Calculated properties

Ti3NbCN3 (Cm) / PBEsol / DOS near E<sub>F</sub> (about ±0.2 eV) 0.377 states/eV per atom / modulus of rigidity (Hill average) 196.0 GPa / VRH-averaged elastic modulus E 482.4 GPa